Computed values

Task: estimate the r2SCAN result for Mg₄SnSi₃N₈ [P3m1].
Answer: energy of mixing from MgSiN2 and MgSnN2 in the P3m1 structure -3.755 meV/atom